DFT results

At the DFT-PBE level, a sheet of W2Mo2Se6TeS shows a formation energy per atom of -0.6 eV per atom.